DFT results

Within HSE, MnSb2O6Se [C2/c] is found to have a theoretical Eg^dir of 3.24 eV and a theoretical band-gap energy (incl. SOC) of 3.19 eV. KFe(CO₃)₂ [R3̄] was studied in r2SCAN+U, where its Vzz(K) equals -2.71 ×10²¹ V/m², its electric field gradient asymmetry η at the potassium nucleus equals 0.00, its K NQCC (absolute value) equals 3.94 MHz, its highest pure quadrupole resonance frequency of potassium equals 1.97 MHz, its Vzz(Fe) equals 1.14 ×10²¹ V/m² and its electric field gradient asymmetry η at the iron nucleus equals 0.04. CuGeON [Pmc21] was studied in r²SCAN, where its pressure coefficient of the band gap dE_g/dP equals 26.3 meV/GPa, its theoretical band-gap deformation potential dE_g/d ln V equals -1.94 eV and its incompressibility K equals 73.6 GPa. Within r2SCAN+rVV10, Al2S3 [Cmc21] is found to have an electron effective mass m* (in-plane) of 0.52 m_0, an electron effective mass mn* (density of states) of 0.93 m_0, a conduction band effective density of states Nc at 300 K of 2.3e+19 cm^-3, an E_CB2 − E_CB1 of 1.07 eV, a hole effective mass of 1.4 m_0 and a hole effective mass parallel to the layers of 3.0 m_0. Within r²SCAN, NaGd₂CuS₄ [Cmcm] is found to have a me* along a of 0.37 m_0, an electron effective mass along the b axis of 1.1 m_0 and an effective mass of electrons along the crystallographic c axis of 6.1 m_0. Within r²SCAN, Ti₂Pd₂Au₃ [C2/m] is found to have a Pd NQCC (absolute value) of 31.4 MHz and a highest pure quadrupole resonance frequency of palladium of 9.20 MHz. PbZnCoF₆ [P3̄1c] was studied in r2SCAN+U, where its volume equals 14.5 Å^3/atom. CrCu₄Sn [F4̄3m] was studied in r²SCAN, where its volume magnetization μ0M equals 0.56 T and its degree of spin polarisation at the Fermi energy equals 74 %.